compound, space group, measured, method, remark, theoretical E_gap [eV]
intermetallic RbInGa2, Imm2, -, DFT-HSE06, -, 0.5
Ho2S3 (holmium(III) sulfide), P6_322, "Ho2S3 (monoclinic, P21/m): band gap 2.58 eV", DFT-HSE06, 4f levels left out, 2.0
hafnium tin sulfide HfSnS3, Pnma, -, DFT-HSE06, -, 1.8
K2FeO3, C2/c, -, r2SCAN+U, -, 1.1